Calculated properties

When the band of the Si-H stretch of SiH bonded to C and two Si (one mode per cell) at the reacting site after the step SiH4(g) → SiH3* + H* (at the two atoms of one dimer (bare Si and bare C)) on silicon (001) (clean, 2x1 reconstruction) (computational cell 2.4 nm² in area) is calculated with DFT-PBEsol (remark: the product may have lower forms), the harmonic frequency ω is 2076 cm⁻¹.